At the r2SCAN level, the (010) surface of PbZnS2 [Cm] (3.7 Å film) (remark: doubtful: it includes the strain energy of another functional's geometry) shows a surface energy σ of 0.1 J/m^2.